Simulation summary

| compound | symmetry | method | result |
|---|---|---|---|
| CaAg3O4 | Pm-3n | r2SCAN | crystal density 6.64 g cm⁻³; energy relative to the most stable decomposition products 12 meV atom⁻¹; atomization energy per atom 3.72 eV/atom; N(E_F) 0.35 per eV per atom |
| CdSnI4 | Pmma, no. 51 | optB86b-vdW | crystal density 5.23 g cm⁻³; energy relative to the most stable decomposition products 38 meV atom⁻¹ |